bare CoSi2(111) slab whose topmost trilayer is Si–Co–Si, C atom (bonded to 2 H, N and C) of intact adsorbed HNEtMe, 0.91 nm⁻² coverage by r2SCAN ΔSCF on r2SCAN+rVV10 geometries (remark: not checked against measurements) → core-level C 1s binding-energy shift (relative to C bonded to 2 H, N and C in gaseous HNEtMe, after adding the adsorbate-free surface's work function) 0.00 eV, initial-state part of the C 1s shift (relative to C bonded to 2 H, N and C in gaseous HNEtMe, after adding the adsorbate-free surface's work function) 2.16 eV, final-state (screening) part of the C 1s shift (relative to C bonded to 2 H, N and C in gaseous HNEtMe, after adding the adsorbate-free surface's work function) -2.16 eV
CH2NH2* → CHNH2* + H* on the Al-terminated D0₂₃ ZrAl3(110) surface by harmonic transition-state theory on RPBE//rev-vdW-DF2 → log10 of the forward rate constant in s⁻¹ (200 °C) -2.8, log10 of the forward rate constant in s⁻¹ (300 °C) -0.1, log10 of the forward rate constant in s⁻¹ (400 °C) 1.9, log10 of the backward rate constant in s⁻¹ (300 °C, per site at unit coverages) 8.0
3C-SiC crystal (F-43m) with 1.5×10²¹ zinc atoms per cubic centimeter incorporated on 3.12% of its silicon sites, periodic neutral impurities, r2SCAN lattice of the undoped host by r²SCAN (remark: not checked against measurements) → mean linear lattice strain if the cell were freed 0.235 %, linear lattice strain per dopant density 1.55 Å³, computed change in the band gap from the dopants' lattice strain alone 0.005 eV
Mo (space group Im-3m), cleavage through a sheet of Zr on Mo sites in the (100) plane, 2.52 Zr per nm² or 1 per 4 primitive cells of the plane, neutral cell, cut between atomic planes 1.58 Å apart by RPBE on rescaled r2SCAN geometries (remark: not checked against measurements; may be of another magnetic state) → relaxed work of separation (both faces together) 5.55 J/m²
uncovered InAs(110) surface, reaction MeOH → OMe* + H* (dissociative adsorption), periodic surface cell, 1.57 nm² by transition-state theory on r2SCAN+rVV10 (remark: this method missed its lab check on barriers) → log10 of the rate constant of crossing the barrier in s⁻¹ (from the adsorbed state, 400 °C) 2.1
bare (0001) face of beta-Si3N4, O atom (bonded to C, and to Si of the surface; one of 2 alike) of intact adsorbed CoCp(CO)2, 0.67 nm⁻² coverage by PBEsol ΔSCF on r2SCAN+rVV10 geometries (remark: its lab check passed, but had no case like this; the surface is metastable, as it has a lower form) → core-level O 1s binding energy (from the vacuum level of the adsorbate-free surface, calibrated to one measured line) 538.00 eV
zinc-blende SiGe (space group F-43m), Nb on Si's site, an ordered alloy, charge -1, spin 1, about Td symmetry, nucleus: Si with 4 Ge at 2.40 Å, 6.79 Å from the atom with the most spin, mean of 12 alike, the lower in isotropic coupling's size of 2 such by HSE → net spin on the atom (in its Voronoi cell) 0.000 electrons
a 6-atom Au cluster on bare rutile TiO2(110), lowest flat-lying form by r2SCAN+rVV10 (remark: depends on the slab's thickness) → shortest Au-Au distance within the cluster 2.53 Å, shortest distance to a surface O atom 2.26 Å, net Bader charge on the cluster 0.13 e, net Hirshfeld spin moment on the cluster 0.0 μB, adhesion energy against the free cluster frozen in this shape (positive if bound) 4.99 eV
Ga2O3 (amorphous), O atom (bonded to 3 Ga; 2.82 Å from the defect) at an O vacancy with one H 3.0 Å away (charge -1; as H on metal; the missing O was bonded to 3 Ga; the metals nearest to the vacant site are Ga at 1.5 Å, Ga at 1.8 Å, Ga at 2.3 Å, Ga at 3.2 Å and Ga at 3.5 Å) by r²SCAN (remark: not checked against measurements; a learned potential made the glass; metals trap two of the electrons; without the cell's charged background, about 0.2 eV higher per unit of positive charge; with the core hole its sign may differ) → initial-state O 1s binding-energy shift (relative to its element's mean in the defect-free film) 0.41 eV, initial-state O 1s binding-energy shift (relative to the same atom without the defect) -0.07 eV
P-for-Ru substitution at the coincidence-type interphase boundary between (110)-oriented RuAl and (0001)-oriented Ti, most stable site, solute coverage 1 per 1.26 nm², surface-cell ratio 10:18, rotation angle 5.3°, Ti strain -2.2% and -4.2% by r²SCAN (remark: an idealized interface, with no sites tried inside the Ti) → shortest P-Ru distance from the solute 2.43 Å, shortest P-Al distance from the solute 2.44 Å, shortest P-Ti distance from the solute 2.57 Å, Voronoi volume of the P solute 14.5 Å³
diamond cubic Si (space group Fd-3m), substitutional S adjacent to substitutional Au (S(Si)–Au(Si)), charge +1, spin 1, about C3v symmetry, nucleus: Si with 4 Si at 2.35 to 2.36 Å, 5.93 Å from the atom with the most spin, mean of 6 alike by DD-PBE0 on HSE06 geometries (remark: the ground state is unsure) → net spin on the atom (in its Voronoi cell) 0.035 electrons
reaction AlH(CH3)2* → AlH(CH3)* + CH3* on Al-terminated Al3Ta(110) precovered with 3.6 N(CH3)2 per nm², cell cross-section 1.4 nm^2 by r2SCAN+rVV10//rev-vdW-DF2 (remark: the same calculation in rev-vdW-DF2 missed its lab check on clean surfaces' barriers; an adsorbed state may be short-lived; the layer rearranges into a higher form than its reference, and a lower one may exist; only an estimate, as no saddle converged) → reverse activation barrier from the separately adsorbed products 0.74 eV
reaction Mo(N(CH3)2)4* + H* → Mo(N(CH3)2)3* + HN(CH3)2* on Si-terminated tetragonal MoSi2(112) by harmonic transition-state theory on r2SCAN+rVV10//rev-vdW-DF2 (remark: the same calculation in rev-vdW-DF2 missed its lab check on barriers; the surface itself rearranges; the barrier may be far too high, as the path may not begin at the reactant's lowest pose; only an estimate, as no saddle converged; further bonds break past the saddle) → log10 of the forward rate constant in s⁻¹ (200 °C, per site at unit coverages) -4.1, log10 of the forward rate constant in s⁻¹ (300 °C, per site at unit coverages) -0.9, log10 of the forward rate constant in s⁻¹ (400 °C, per site at unit coverages) 1.4, log10 of the backward rate constant in s⁻¹ (300 °C, per site at unit coverages) -20.3
amorphous Al2O3 film with TaN(001) top and bottom electrodes, model's 8 O atoms bonded to two Al and one Ta in the amorphous Al2O3 in a stack by PBEsol on r2SCAN geometries (remark: atoms' shifts narrowly missed their lab check; one small model of the interface; the stack has a lower, rebuilt form; the shift's zero is unsure by a few tenths of an eV) → mean initial-state O 1s binding-energy shift (relative to the mean line 3 to 5.5 Å from the metal in the amorphous Al2O3) -0.27 eV, lowest initial-state O 1s binding-energy shift (relative to the mean line 3 to 5.5 Å from the metal in the amorphous Al2O3) -0.58 eV, highest initial-state O 1s binding-energy shift (relative to the mean line 3 to 5.5 Å from the metal in the amorphous Al2O3) 0.13 eV
amorphous In-Ga-Zn oxide (In:Ga:Zn = 2:1:2), O atom (bonded to 2 Ga and 1 Zn; to 1 In, 2 Ga and 1 Zn without the defect; 2.90 Å from the defect) at an O vacancy holding two H (charge 0; as two H on metals; the missing O was bonded to 2 In and 1 Zn; nearest metals Zn at 2.0 Å, In at 2.1 Å, Zn at 2.9 Å, In at 3.1 Å and Zn at 3.4 Å) by r²SCAN (remark: such values missed their lab check; a learned potential made the glass; includes a lasting rearrangement of the glass) → quadrupole coupling C_Q of ¹⁷O -3.46 MHz, field-gradient asymmetry η 0.36
BAs (space group F-43m), compression ∥ [100], all other σij = 0 by GGA-PBEsol → true compressive stress (at 12% compressive strain) 24.0 GPa, true compressive stress (at 14% compressive strain) 25.8 GPa, true compressive stress (at 16% compressive strain) 27.2 GPa, true compressive stress (at 18% compressive strain) 28.2 GPa, true compressive stress (at 20% compressive strain) 28.8 GPa, true compressive stress (at 22% compressive strain) 29.1 GPa
gaseous SF2Br, name: bromodifluorosulfur by binary-encounter-Bethe (BEB) theory on G0W0 levels//ωB97X-D3(BJ) (remark: not checked against measurements) → total electron-impact ionization cross section at 12 eV 0.0881 Å², total electron-impact ionization cross section at 15 eV 0.879 Å², total electron-impact ionization cross section at 20 eV 2.69 Å², total electron-impact ionization cross section at 30 eV 5.59 Å², total electron-impact ionization cross section at 50 eV 8.32 Å², total electron-impact ionization cross section at 70 eV 9.16 Å²
Al3Pt2 (space group P-3m1), freestanding [10-10]-oriented nanowire, 0.44 nm in diameter,, wire stoichiometry Al4Pt3, 7 atoms in the 1D unit cell by PBEsol + non-self-consistent spin-orbit coupling on rescaled r2SCAN geometries (remark: partly reconstructed from the ideal cut) → density of states at the Fermi level (broadened, with the Fermi level inside its gap) 0.0438 states/(eV atom)
zinc at the coincidence-lattice interface between the (110) face of Mo and the (0001) face of Ti, 1 solute per 1.05 nm², 15:14 surface unit cell match, twist angle 0.4°, Ti strain 1.4% and -0.6% by r²SCAN (remark: this method missed its lab check; an idealized interface, with no sites tried inside the Ti; the partner has distorted; may depend strongly on the coverage; the host has moments that may be an artifact) → Rice-Wang change in the work of separation per solute atom (negative if embrittling) (solute on the Ti fracture surface) 0.49 eV, change in the work of separation per area (solute on the Ti fracture surface) 0.07 J/m²
gaseous AsOCl3, name: trichlorooxoarsenic by binary-encounter-Bethe (BEB) theory on Hartree-Fock orbitals with an ωB97M-V threshold (remark: this method missed its lab check) → peak total electron-impact ionization cross section 12.7 Å²
SiHCl2 adsorbed on Si-terminated PtSi(011) (axes b < a < c) precovered with 4.4 PF3 per nm², cell cross-section 1.58 nm^2 by rev-vdW-DF2 (remark: the surface itself rearranges; the layer rearranges into a higher form than its reference, and a lower one may exist; an adsorbed state may be short-lived; the layer has a lower arrangement that the search missed; the search may have missed a lower arrangement of the layer) → net Bader charge on the adsorbate -0.03 e, work function change on adsorption 0.27 eV, highest harmonic wavenumber of the adsorbate 2230 cm-1
a-InGaZnO (In:Ga:Zn = 2:1:3), O atom (of those within 4 Å) whose 1s level changes most at interstitial H (charge -1) by r²SCAN (remark: such values missed their lab check; a learned potential made the glass; some sites aren't minima in HSE06; some sites include a lasting rearrangement of the glass; most sites probably have a lower form) → size of the quadrupole coupling C_Q of ¹⁷O (mean over 28 sites) 3.69 MHz, size of the quadrupole coupling C_Q of ¹⁷O (lowest of 28 sites) 0.91 MHz, size of the quadrupole coupling C_Q of ¹⁷O (highest of 28 sites) 5.85 MHz, scatter (1σ) of the size of the quadrupole coupling C_Q of ¹⁷O (over 28 sites) 1.23 MHz, size of the quadrupole coupling C_Q of ¹⁷O (mean over the 3 sites where it's bonded to 1 Ga and 3 Zn) 2.94 MHz, size of the quadrupole coupling C_Q of ¹⁷O (mean over the 3 sites where it's bonded to 2 In and 1 Ga) 4.77 MHz
As dangling bond (backed by one Al, one Ga and one In) near the interface of Al2O3 on As-terminated In0.5Ga0.5As(001), 1.1 Å into the In0.5Ga0.5As from interface 1, the upper As-terminated (001) face of In0.5Ga0.5As against Al2O3, total charge 0, reaction: among the atoms of As-H + HF, a step that breaks As-H, Al-O and F-H and forms As-As, O-Al, O-Al, Al-O, Al-O and H-H by HSE (remark: one path at one site in one model; a more direct path may be much lower; an end point may not be fully relaxed; may include a change elsewhere in the stack; not checked against measurements) → energy of the transition state relative to the neutral passivated site alone and HF in the gas 0.55 eV
O vacancy with 2 N in place of 2 O beside it near the interface of amorphous SiO2 on amorphous InGaZnO4, a-InGaZnO4 side of interface 1, d = 0.8 Å by HISS (remark: one site in one model; involves a charge at which two N have bonded as N2 or its anion; includes a wider rearrangement of the stack; an unsure charge correction; its depth differs with its charge; the same calculation in HSE06 missed its lab check) → transition level above valence band of amorphous InGaZnO4 (+6/0) 2.57 eV, transition level above valence band of amorphous InGaZnO4 (+5/0) 2.55 eV